- clean h-La2O3(0001) surface, Si atom (in Cl2HSi; bonded to H and 2 Cl, and to O of the surface) of reacted SiHCl3 (split into Cl2HSi (on La and O) and Cl (on La)), adsorption density 0.83 nm⁻²: r²SCAN ΔSCF on r²SCAN+rVV10 geometries (remark: not checked against measurements; other products may be lower) initial-state part of the Si 2p3/2 shift (relative to Si bonded to H and 3 Cl in gaseous SiHCl3) -1.18 eV
- α-cristobalite SiO2(101) with 4.9 Q³ silanols/nm², Si atom (in C10H28GeO2SbSi2; bonded to 3 C and Sb; one of 2 alike) of the adsorbed product of the step O-Ge(OEt)3* + Sb(SiMe3)3 → O-Ge(OEt)2(Sb(SiMe3)2)* + SiMe3(OEt) (earlier: Ge(OEt)4 binds at O-H and loses OEt as EtOH), adsorption density 0.61 nm⁻²: r²SCAN ΔSCF on r²SCAN+rVV10 geometries (remark: its lab check passed, but had no case like this; the product may have lower forms) initial-state part of the Si 2p3/2 shift (relative to the substrate's own line) -1.66 eV